DFT results

Crystal & System & Method & Remark & Thermodynamic threshold (T = 0 K) [eV] \\
\hline
gas-phase ion-pair formation e⁻ + BMe2Et → BMe2⁺ + C2H5⁻ + e⁻ & - & CCSD(T)//ωB97X-D3(BJ) & not checked against measurements & 10.55 \\
gas-phase dissociative ionization e⁻ + HfCpBr2 → HfBr2 + Cp⁺ + 2 e⁻ & - & ωB97M-V//ωB97X-D3(BJ) & not checked against measurements; spin-contaminated & 12.92 \\
gas-phase dissociative electron attachment e⁻ + TeMe(SiH3) → TeMe⁻ + SiH3 & - & CCSD(T)//ωB97X-D3(BJ) & not checked against measurements & 0.89 \\
the gas-phase ion-pair formation e⁻ + SnCl3(NC4H8) → SnCl3⁻ + NC4H8⁺ (rearranged) + e⁻ & ligand: pyrrolidino & ωB97M-V//ωB97X-D3(BJ) & not checked against measurements & 3.57 \\
gas-phase dissociative ionization e⁻ + YH(vinyl)2 → YH(vinyl) + C2H3⁺ + 2 e⁻ & - & CCSD(T)//ωB97X-D3(BJ) & not checked against measurements & 12.20 \\
the gas-phase dissociative ionization e⁻ + SiI3 → SiI2 + I⁺ + 2 e⁻ & - & B2GP-PLYP-D3(BJ)//ωB97X-D3(BJ) & not checked against measurements & 11.89 \\
gas-phase electron-impact dissociative ionization e + SnH2(NH2)2 → SnH(NH2)2⁺ + H + 2e & - & B2GP-PLYP-D3(BJ)//ωB97X-D3(BJ) & not checked against measurements & 9.56 \\
appearance of Br⁺ from gaseous SbOBr3 under electron impact (co-products: SbOBr2 + 2 e⁻) & - & CCSD(T)//ωB97X-D3(BJ) & not checked against measurements & 14.01 \\